Calculated properties

formula  case  theory  remark  valence band maximum with respect to the top-surface vacuum level [eV]  conduction band minimum relative to the top vacuum level [eV]
bilayer of GaSe-type Ga2SSe (S-Ga-Ga-Se from the bottom) on HfS2 in AbC AbbA stacking  stacking notation starts at the bottom, capitals mark anions, common in-plane lattice imposed on the layers  optB86b-vdW  not checked against measurements  -5.975  -5.021